Calculated properties

Within r2SCAN, an O atom (bonded to 1 In, 1 Ga and 2 Zn; 2.66 Å from the defect) at interstitial H (charge +1; as a hydroxyl; nearest metals In at 2.5 Å, Ga at 2.5 Å, Zn at 2.5 Å, In at 2.5 Å and In at 3.0 Å) in a-InGaZnO4 (remark: not checked against measurements; a learned potential made the glass; without the cell's charged background, about 0.2 eV higher per unit of positive charge; with the core hole its sign may differ) is found to have an initial-state oxygen 1s core-electron binding energy minus its mean value in the film without defects of 0.28 eV and an O 1s BE shift (initial state only, same atom, defective minus pristine) of 0.15 eV.